Simulation summary

crystal, symmetry, system, theory, remark, result
surface reaction CH2CH(CH2)O_ads → CH2CHCH2_ads + O_ads on single-crystal Rh(100), -, -, optB88-vdW//rev-vdW-DF2, the same calculation in rev-vdW-DF2 missed its lab check, E_a from the adsorbed reactant 0.58 eV
amorphous In-Ga-Zn oxide (In:Ga:Zn = 1:2:1), -, "O atom (bonded to 1 In, 1 Ga and 1 Zn; 2.85 Å from the defect) at an O vacancy holding two H (charge +2; as one H on metal and a hydroxyl; the missing O was bonded to 2 In, 1 Ga and 1 Zn; nearest metals Zn at 2.0 Å, In at 2.2 Å, In at 2.3 Å, Ga at 2.5 Å and In at 3.4 Å)", LAK on r2SCAN geometries, such values missed their lab check; a learned potential made the glass, oxygen-17 quadrupolar coupling C_Q 5.06 MHz
clean Mo(110) surface, -, "band of the Si-H stretch of SiH bonded to four Mo (one mode per cell) at the reacting site after the step SiH2Cl* → SiH2* + Cl* (earlier: SiH2Cl2 dissociates at its bond to Cl), 1.1 nm² cell", PBEsol, the product may have lower forms, average length of the bonds undergoing the stretching vibration 1.502 angstrom
gas-phase ligand-exchange reaction RuOF4 + BCl3 → RuOClF3 + BCl2F, -, -, ωB97X-D3(BJ), -, "reacting Ru-F bond length in reactant 1 1.83 angstrom; Mayer bond index for the Ru-F bond that reacts in the first reactant 0.83; q(Ru) (Hirshfeld, reactant 1) 1.00 e; internuclear distance of the reacting B–Cl bond in the second reactant 1.74 angstrom; B–Cl Mayer bond order in the second reactant (reacting bond) 1.33; net atomic charge of B in the second reactant from Hirshfeld analysis 0.16 e"
reaction Ru(Me-amd)2(CO)2* → Ru(Me-amd)(CO)2* + Me-amd* on Al/Ru-terminated RuAl(110), -, "Me-amd: N,N'-dimethylacetamidinate", r2SCAN+rVV10//rev-vdW-DF2, this method puts whole depositions too far uphill; the slab's lower magnetic state isn't used, reaction energy with each species adsorbed separately -0.56 eV
bare Ag(111) surface, -, "ordered monolayer of the sulfonic acid C18H38O3S (R-SO3H → RSO3* + ½ H2, R = octadecyl), 4.63 molecules per nm², 1 per cell", rev-vdW-DF2, -, count of tail torsion angles in the gauche state 0 per cell; mean number of surface anchoring bonds 3 per molecule; average O–Ag bond length (molecule–surface) 2.32 angstrom
hexagonal tungsten carbide, No. 187, "C-site Ir (Ir_C), rich limits set by the pure elements or spontaneous vacancies, ignoring other compounds", optB86b-vdW on r2SCAN geometries, not checked against measurements, "solution energy of Ir under W-rich conditions, relative to bulk Ir 7.49 eV; solution energy of Ir under C-rich conditions, relative to bulk Ir 7.98 eV"
alpha-Al2O3, R-3c, "C on Al's site next to Zr on Al's site, charge +1, spin 1/2, about C3 symmetry, nucleus: Al with 6 O at 1.82 to 2.14 Å, 3.19 Å from the atom with the most spin, mean of 3 alike", HSE06, this charge is never the stable one; the isotropic part lacks core polarization, ²⁷Al principal hyperfine constant A_ii (smallest in magnitude) 10.4 MHz; principal ²⁷Al hyperfine coupling of second-largest magnitude 10.6 MHz; largest-magnitude principal value of the ²⁷Al hyperfine tensor 14.5 MHz
β-Si3N4(0001) with 6.0 OH and 6.0 NH per nm², -, "Al atom (bonded to 3 C, and to O of the surface) of intact adsorbed AlEt3, coverage 0.67 per nm²", r2SCAN+rVV10, "the surface is metastable, as it has a lower form", minimum Al–C bond length 1.97 angstrom; longest Al-C bond distance 2.00 angstrom; bond length between adsorbate Al and surface O 1.98 angstrom; vertical offset Δz from the highest non-H atom of the pre-adsorption surface 1.9 angstrom
monoclinic ZrO2, P21/c, "Ti on Zr's site next to Y on Zr's site, charge 0, spin 1/2, about C1 symmetry, nucleus: Ti with 6 O at 1.85 to 2.14 Å, part of the defect, 2.85 Å from the atom with the most spin", r2SCAN on HSE06 geometries, "a lower, rearranged state exists", spin density integrated over the atom's Voronoi cell -0.018 electrons
4H-silicon carbide, -, "Si-site vanadium paired with a vacancy on the Si sublattice, on the hexagonal site of Si and the quasi-cubic site of Si, net spin 1 μB at charge 0 and 2 μB at charge -1", HSE06, the same atoms are lower as another defect; the spin is unsure; may be a broken-symmetry spin state, mass-weighted structural difference ΔQ = (Σ m_i ΔR_i²)^½ between charge states 0 and -1 0.72 amu^½ Å; peak atomic displacement for the 0/-1 charge-state pair 0.07 angstrom
the aqueous equilibrium [Ti(H2O)6]³⁺ + C6H4O2²⁻ ⇌ [Ti(C6H4O2)(H2O)4]⁺ + 2 H2O, -, "ligand, in any protonation state: catecholate", ωB97M-V/SMD//B3LYP-D4 with 12 explicit outer waters, this method missed its lab check; the method's mean absolute error on like measurements is 2.5 log units, base-10 logarithm of the binding constant K at 25 °C 22.3; ΔG°_rxn(25 °C) -127.4 kJ/mol
"the aqueous conversion of [WO3(C2H4NO2)(C2H5NO2)]⁻ (distorted octahedral, singlet, ligand bound by 1 amine N and 2 carboxyl O, protonated at amine N) to [WO2(C2H4NO2)2(OH)]⁻ (octahedral, singlet, ligand bound by 2 amine N and 1 carboxyl O)", -, "balanced by liquid water; ligand, in any protonation state: glycinate", ωB97M-V/SMD//B3LYP-D4 with no outer waters, not checked against measurements, change in standard Gibbs free energy at 25 °C 15.1 kJ/mol
the reaction Al(hfac)Cl2* → Al(hfac)Cl* + Cl* on Al/Cu-terminated η2-CuAl(001) (axes b < c < a), -, hfac: hexafluoroacetylacetonate, r2SCAN+rVV10//rev-vdW-DF2, this method puts whole depositions too far uphill, reaction energy with each species adsorbed separately -0.27 eV
Mo substituting for Ir at the Σ5 (310)[001] symmetric tilt grain boundary in CsCl-type IrAl, -, one solute atom per 0.85 nm², PBEsol, not checked against measurements, "ΔW_sep per solute atom (Rice-Wang), solute at the most stable site of either fracture surface, negative for embrittlement 0.56 eV"
adsorbed HBr on bare Ru(10-10), -, "coverage 1.09 per nm², intact", RPBE, "the same calculation in r2SCAN+rVV10 missed its lab check; at best metastable, as a reacted form is lower in r2SCAN+rVV10", E_ads (negative for stable adsorption) -0.15 eV
CO2 adsorbed on bare Ta(110), -, "coverage 0.81 per nm², reacted: split into CO (on Ta) and O (on Ta), 1 C-O bond opened", r2SCAN+rVV10, this method missed its lab check; other products may be lower, "reaction energy for chemisorption from the gas, with reaction at the surface (negative = exothermic) -5.50 eV"
amorphous In-Ga-Zn oxide (In:Ga:Zn = 2:3:1), -, "O atom (of a hydroxyl; neighbours Ga at 1.88 Å (which has 5 O), In at 2.21 Å (6 O); H at 0.971 Å; 0.97 Å from the defect) at interstitial H (charge +1; as a hydroxyl; nearest metals Ga at 2.4 Å, In at 2.4 Å, Zn at 2.5 Å, Ga at 2.6 Å and Ga at 2.9 Å), 1 eV broadening, energy scale calibrated to ZnO's measured peak", r2SCAN with half a core hole, not checked against measurements; a learned potential made the glass, O K-edge absorption intensity at the top of peak 1 of 3 (as a cross section) 1.48 Mb; peak absorption cross section at the oxygen K edge (2nd peak out of 3) 1.23 Mb; O K-edge absorption cross section at the 3rd of 3 peaks 0.75 Mb
In3AlAs4, P-43m, "interstitial Pt, an ordered alloy", G0W0 from r2SCAN + r2SCAN+rVV10 relaxation energies, "a lower state may be missing; spin-orbit coupling matters here, and is left out; less sure for a partly filled d or f shell; not converged with the cell's size; not checked against measurements", transition level ε(+1/0) measured from the VBM 0.31 eV
all-amorphous HfO2-on-Al2O3 stack, -, O atom (bonded to 2 Al at 1.75 to 1.77 Å with an angle of 110°; 4.8 Å into the amorphous Al2O3 from the interface) in a stack, r2SCAN ΔSCF on HSE06 geometries, atoms' shifts narrowly missed their lab check; one small model of the interface, ΔBE(O 1s) vs. the amorphous Al2O3 interior mean -0.45 eV
gaseous GeFI2, -, name: fluorodiiodogermyl radical, binary-encounter-Bethe (BEB) theory on Hartree-Fock orbitals with an ωB97M-V threshold, this method missed its lab check, maximum total electron-impact ionization cross section 13.6 Å²
amorphous oxide of In and Ga in the atomic ratio 2:1, -, "Ga atom (bonded to 4 O; to 5 O without the defect; 2.42 Å from the defect) at interstitial H (charge -1; as a hydroxyl; nearest metals Ga at 2.4 Å, In at 2.5 Å, In at 2.7 Å, In at 2.7 Å and In at 2.8 Å)", r2SCAN, "such values missed their lab check; a learned potential made the glass; metals trap two of the electrons, and in HSE06 such forms are almost never as stable as charge +1", ⁷¹Ga NMR quadrupolar coupling parameter C_Q 21.1 MHz; quadrupole asymmetry parameter η 0.59
HfSiO4, I41/amd, "Cu on Hf's site, charge -2, spin 1/2, about C2v symmetry, nucleus: Si with 4 O at 1.62 to 1.64 Å, 3.51 Å from the atom with the most spin, mean of 2 alike", DD-PBE0 on HSE06 geometries, the isotropic part lacks core polarization, isotropic hyperfine interaction with the ²⁹Si nucleus -8.42 MHz; axial spin-dipolar term b of the ²⁹Si A-tensor (A∥ = a_iso + 2b) -1.15 MHz
monoclinic ordered Sc0.125Al0.875N, No. 8, "Al-site Re (Re_Al), an ordered alloy, on the 2a site with 4 N neighbours at a mean 1.91 Å, in the growth that favours it most, with chemical potentials relative to the elements of 0 eV for Re and -2.23 eV for Al", r2SCAN with HSE06 band edges, the host itself is unstable; the chemical potentials are unsure; an unsure finite-size correction; not checked against measurements, formation energy at the VBM for charge state +4 -2.82 eV; formation energy at the VBM for charge state +3 -2.53 eV; formation energy at the VBM for charge state -3 18.11 eV; formation energy at the VBM for charge state -4 23.90 eV